Computed values

r²SCAN predicts that La5Pd2Ga [I4/mcm, #140] has an absolute value of eQV_zz/h at the gallium nucleus of 4.19 MHz and a highest zero-field quadrupole resonance frequency of the Ga nuclei of 2.10 MHz.
r²SCAN+rVV10 predicts that PdAuBi4 [I4/mcm] has an absolute value of eQV_zz/h at the bismuth nucleus of 119 MHz and a highest zero-field quadrupole resonance frequency of the Bi nuclei of 18.7 MHz.
r²SCAN gives CaCo2B6 [Immm, #71] an absolute value of eQV_zz/h at the cobalt nucleus of 26.4 MHz and a highest zero-field quadrupole resonance frequency of the Co nuclei of 5.43 MHz.
r²SCAN+U predicts that MgNi2O4 [I41/amd] has an absolute value of eQV_zz/h at the nickel nucleus of 18.8 MHz, a highest zero-field quadrupole resonance frequency of the Ni nuclei of 9.54 MHz, an electric field gradient V_zz at O of -6.12 ×10²¹ V/m², an electric field gradient asymmetry η at the oxygen nucleus of 0.24, an absolute value of eQV_zz/h at the oxygen nucleus of 3.79 MHz and a highest zero-field quadrupole resonance frequency of the O nuclei of 1.12 MHz.
r²SCAN gives MgHfIn [P63/mmc, #194] an absolute value of eQV_zz/h at the hafnium nucleus of 2684 MHz, a highest zero-field quadrupole resonance frequency of the Hf nuclei of 575 MHz, an electric field gradient V_zz at In of 2.08 ×10²¹ V/m², an electric field gradient asymmetry η at the indium nucleus of 0.00, an absolute value of eQV_zz/h at the indium nucleus of 38.8 MHz and a highest zero-field quadrupole resonance frequency of the In nuclei of 6.47 MHz.
r²SCAN predicts that ScMg2ZrAg2Au2 [P-4m2, #115] has an absolute value of eQV_zz/h at the zirconium nucleus of 3.67 MHz, a highest zero-field quadrupole resonance frequency of the Zr nuclei of 1.10 MHz, an electric field gradient V_zz at Ag of -1.72 ×10²¹ V/m² and an electric field gradient asymmetry η at the silver nucleus of 0.70.
r²SCAN gives MgB2O4 [C2/c] an absolute value of eQV_zz/h at the boron nucleus of 0.543 MHz and a highest zero-field quadrupole resonance frequency of the B nuclei of 0.284 MHz.
r²SCAN+rVV10 predicts that Nb2NiSe6 [C2/m, #12] has an absolute value of eQV_zz/h at the niobium nucleus of 27.7 MHz and a highest zero-field quadrupole resonance frequency of the Nb nuclei of 4.41 MHz.